At the LDA level, charge-compensated wurtzite Al0.75Sc0.25N with 4.17% of the cation sites and 4.17% of the N sites vacant (relaxed lattice parameters and positions (zero stress), one Al34Sc12N46 SQS, no configurational averaging) shows an open-circuit longitudinal sound velocity along the c axis of 8.28 km/s.

At the HSE06 on r²SCAN geometries level, an ordered alloy with Si substituting for 1 of 8 N atoms in aluminium nitride (AlN) (P6_3mc) (wurtzite phase, neutral Al8N7Si cell with P3m1 symmetry, under uniaxial tensile stress in the [0001] direction) (remark: not checked against measurements; earlier instabilities weren't tested) shows an ideal tensile strength estimated at the r2SCAN peak strain of 25.2 GPa.

According to r²SCAN-D4//ωB97X-D3(BJ), the gas-phase ion-pair formation e⁻ + ZrCp2Cl → ZrCpCl⁺ + Cp⁻ + e⁻ (remark: not checked against measurements) has a 0 K thermochemical limit for the reaction of 9.01 eV.

At the r2SCAN level, Si→Al substitution (Si in place of Al) at the Σ3 (111)[1-10] symmetric tilt GB in CsCl-structure RhAl (1 solute atom per 0.61 nm²) (remark: not checked against measurements; the fracture surfaces are metastable) shows a Δ(2γ_int) per solute atom in the Rice-Wang model, solute at its most stable site on either fracture surface (negative = embrittling) of -0.62 eV, a W_sep(segregated) − W_sep(clean), solute at the lowest-energy site on either fracture surface of -0.16 J/m^2 and a ΔE_seg,surf vs substitutional site in bulk RhAl, most stable site on either fracture surface, negative if bound of -1.29 eV.

According to RPBE//r²SCAN+rVV10, the reaction Ge (adatom) + Si (top layer) → Ge (top layer) + Si (adatom) (an adatom's exchange into the top layer) on adsorbate-free Si(001)-(2×1) (2.36 nm² surface cell) (remark: not checked against measurements; a bare dimer is flat rather than buckled in some state; a structure isn't fully relaxed; its electronic state is in doubt; the path was followed in a higher electronic state) has a barrier height of 1.33 eV and an Ea,rev of 0.71 eV.

At the r2SCAN level, N on O's site in amorphous In-Ga-Zn oxide (In:Ga:Zn = 1:1:2) (at an O site originally bonded to Ga at 1.80 Å, Ga at 1.88 Å, Zn at 1.96 Å) (remark: a learned potential made the glass; not checked against measurements, and a related check on crystals missed; one site in one model) shows a trap level Et − Ev (−1/+1) of 0.50 eV.

According to HSE06 ΔSCF on r²SCAN+rVV10 geometries, an O atom (in C2F3O2; bonded to C; accepting an H bond from O) of reacted CF3COOH (split into C2F3O2 (on Al) and H (on O)) on clean α-Al2O3(0001) (surface coverage 0.73 nm⁻²) (remark: not checked against measurements; other products may be lower; less sure, as electrons probably drifted into a level that the hole pulls down) has an EB(O 1s) − EB(O 1s, O bonded to C in CF3COOH gas) of -2.10 eV.

According to r²SCAN on HSE06 geometries, interstitial O in HfO2 (Pca21) (charge -1, spin 1/2, about C1 symmetry) (remark: this charge is never the stable one; the electron may be partly the host's own) has a net unpaired spin on all hafnium atoms combined of -0.01 electrons and a net unpaired spin on all oxygen atoms combined of 1.01 electrons.